First-principles data

Formula	Space group	System	Functional	Result
IrCoAl2	P4/mmm	+3.6% uniaxial strain along [001], other dimensions held	DFT-PBEsol	net spin moment 0.1 Bohr magnetons per atom
AgNiSnO4	Imma	-	PBE+U	unit-cell edge length a 6.225 Å; lattice constant b 6.443 Å; c 9.024 Å